Calculated properties

intermetallic Ca3Ag2Zn(101) slab [P4/mmm, no. 123], 13.8 Å film by HSE06 => work function φ 3.09 eV
Ag4Al3 [Immm], (100) surface, 7.6 Å film by r2SCAN => work function φ 4.26 eV
La2GeS5(100) slab [Pbam, no. 55], 11.6 Å film by r2SCAN+rVV10 => work function φ 5.66 eV
intermetallic La2Ni2Ga(100) slab [Cmmm, no. 65], 3.9 Å film by r2SCAN => work function φ 2.54 eV
RhPt, (10-11) film, about 9 Å thick ({533} on the underlying cubic axes), with Ag for the outermost Pt by r2SCAN => work function φ 4.72 eV
CaIrNiP2 [I-4m2], (100) surface, 9.9 Å film by r2SCAN+rVV10 => work function φ 4.03 eV
intermetallic La5YIn6(010) slab [Immm, no. 71], 7.7 Å film by r2SCAN+D3(BJ)+SOC => work function φ 3.66 eV
NaRhSe2 [R-3m], (11-20) surface, 5.7 Å film by PBEsol => work function φ 4.12 eV
intermetallic Ca4La(11-20) slab [R-3m, no. 166], 3.8 Å film by PBEsol => work function φ 2.87 eV
Ti6Al2C (titanium aluminum carbide), slab cut parallel to the (111) plane, about 14 Å thick (on the ordered crystal's own axes), with Ga for the outermost Al by PBEsol => work function φ 4.31 eV
Mn2Sc2CSi2(100) slab [I4/mmm, no. 139], 7.5 Å film by PBEsol => work function φ 3.99 eV
intermetallic Fe2CoNi2(10-11) slab [R-3m, no. 166], 4.3 Å film by r2SCAN => work function φ 4.61 eV
KRhF6 (potassium rhodium fluoride) [R-3m, no. 166], (11-20) face, 3.8 Å film by TASK => work function φ 7.68 eV
Pt5In2 [Cccm], (110) surface, 11.9 Å film by v2-sregTM => work function φ 4.82 eV
intermetallic BaSrPdAl(11-20) slab [R3m, no. 160], 4.4 Å film by HSE06 => work function φ 2.46 eV
RuAsTe(001) slab [P2_1/c, no. 14], 5.9 Å film by optB88-vdW (remark: doubtful) => work function φ 4.98 eV
intermetallic ZrPdNiSn(110) slab [F-43m, no. 216], 6.8 Å film by HSE06 => work function φ 4.09 eV
CaRhSn2 [Cmcm], (001) surface, 7.5 Å film by r2SCAN => work function φ 4.01 eV
Ta2W2Mo [R-3m], (10-11) surface, 11.3 Å film by LDA => work function φ 4.16 eV
intermetallic Fe2Co2Al7(010) slab [C2/m, no. 12], 11.1 Å film by MS1 (remark: doubtful) => work function φ 3.98 eV
intermetallic Ir5Co(10-10) slab [P-62m, no. 189], 16.1 Å film by r2SCAN (remark: not the ground state; doubtful) => work function φ 4.96 eV
orthorhombic PtSi(001) slab, 11.8 Å film by r2SCAN+rVV10 => work function φ 4.90 eV; vs measured: PtSi (Pnma): work function 5.4 eV (300 K)
ordered Ba0.75Sr0.25(001) slab [Cmcm, no. 63], 3.4 Å film by r2SCAN+SOC (remark: doubtful) => work function φ 2.18 eV
Zr2TiMoSe8 (zirconium titanium molybdenum selenide) [C2/m, no. 12], isolated sheet, 2 layers by OFR2 => work function φ 5.23 eV
Y2PdGa [P4/mmm], (110) surface, 12.4 Å film by N12 => work function φ 3.13 eV
Co2Ni2InSb [P-6m2], (11-20) surface, 4.2 Å film by r2SCAN (remark: not the ground state; doubtful) => work function φ 4.44 eV
InGe6Te8 [R-3, no. 148], isolated sheet, 2 layers by LDA (remark: doubtful) => work function φ 5.19 eV
YRuSn2, (001) film, about 11 Å thick (on the ordered crystal's own axes), with Ga for the outermost Sn by r2SCAN => work function φ 4.34 eV
intermetallic La2Au4Ag3, slab cut parallel to the (001) plane, about 7 Å thick (on the ordered crystal's own axes), with Zn for the outermost Au by LDA => work function φ 3.86 eV
intermetallic BaMg, slab cut parallel to the (101) plane, about 12 Å thick, with La for the outermost Ba by PBEsol => work function φ 3.27 eV
ZrMo2Se4Te2 [Cm], sheet, 2 layers by HSEsol (remark: doubtful) => work function φ 5.22 eV
intermetallic Pt2Ag, slab cut parallel to the (11-20) plane, about 12 Å thick ({110} on the underlying cubic axes) by r2SCAN => work function φ 4.87 eV